Calculated properties

- CuF8W (space group P21): r2SCAN+rVV10 formation energy -2.58 eV per atom
- Nb2O7Rh (space group C2221): r2SCAN+rVV10 ρ_calc 5.84 g cm⁻³, formation energy ΔEcp relative to the most competing phases 63 meV/atom, cohesive energy per atom 6.22 eV per atom, DOS at the Fermi level 0.09 per eV per atom
- Ce6Fe2Ga (space group C2/m): r2SCAN atomic volume 23.2 Å³/atom
- Mg2O4Ta (space group Pnnm): r2SCAN ρ_calc 6.44 g cm⁻³, formation energy ΔEcp relative to the most competing phases 132 meV/atom, cohesive energy per atom 6.11 eV per atom